crystal	case	functional	remark	result
interstitial O near the interface of SiO$_{2}$ with the polar 4H-SiC faces, (0001) and (000-1)	3.1 Å into the amorphous SiO2 from interface 1, the Si face, (0001), of 4H-SiC against SiO2, bonded to 1 O + 1 Si at charge 0, bonded to 2 Si at charge -2	hybrid DFT (HSE06)	one site in one model; a metastable level; this method missed its lab check	defect level (-1/-2) above E$_{V}$ of a-SiO$_{2}$ 3.45 eV; thermodynamic transition level (-1/-2), energy below the conduction band minimum of amorphous SiO$_{2}$ 4.02 eV
near-interfacial H_i defect in an a-La$_{2}$O$_{3}$/a-SiO$_{2}$ stack	layer: amorphous La$_{2}$O$_{3}$, distance from interface 2: 1.6 Å, bonded atoms: 1 La + 1 O (charge +1), 3 La (charge -1)	hybrid DFT (HSE06)	one site in one model; a metastable level; the H stays a proton, with its electrons on the stack's own atoms; this method missed its lab check	defect level (0/-1) above E$_{V}$ of a-SiO$_{2}$ 4.40 eV; thermodynamic transition level (0/-1), energy below the conduction band minimum of amorphous SiO$_{2}$ 3.07 eV
interstitial O near the interface of monoclinic HfO2(001) on amorphous SiO2	0.1 Å into the monoclinic HfO2 from interface 1, bonded to 1 O at charge +2, bonded to 2 Si at charge -2	hybrid DFT (HSE06)	one site in one model; a metastable level; includes a wider rearrangement of the stack; the defect moves or rebonds away from this site; not converged with the cell's size; its depth differs with its charge; this method missed its lab check	defect level (+1/0) above E$_{V}$ of a-SiO$_{2}$ 1.92 eV; thermodynamic transition level (+1/0), energy below the conduction band minimum of amorphous SiO$_{2}$ 5.55 eV; height of the 0/-1 charge-state transition level above the valence band maximum of monoclinic HfO$_{2}$ 1.94 eV; ε(0/-1) below the conduction band minimum of monoclinic HfO$_{2}$ 3.75 eV; defect level (0/-1) above E$_{V}$ of a-SiO$_{2}$ 2.48 eV; thermodynamic transition level (0/-1), energy below the conduction band minimum of amorphous SiO$_{2}$ 4.99 eV